Computed values

Crystal & Symmetry & System & Functional & Remark & Result \\
\hline
ordered TlGaS$_{1.5}$Se$_{0.5}$ & R3m & - & PET-OMAD-S (machine-learned potential) & doubtful: it includes the strain energy of another functional's geometry & E$_f$ -0.34 eV atom⁻¹ \\
NbRuCo$_4$ & F$\bar{4}$3m & - & PBEsol & - & isotropic aggregate V$_P$ 6.194 km s⁻¹; v$_t$ (polycrystal) 3.290 km s⁻¹; Θ$_D$ (elastic) 479.8 K \\
SbO2IF8 & P21/c & at 2 GPa & PET-MAD-S 1.6+D3(BJ) (machine-learned potential) & without LO-TO splitting & highest Γ-point phonon frequency 840 cm⁻¹ \\
NiAs-type chromium(II) sulfide & P6$_3$/mmc & fixed NbS cell & LDA & - & magnetic moment 1.28 μ_B/atom \\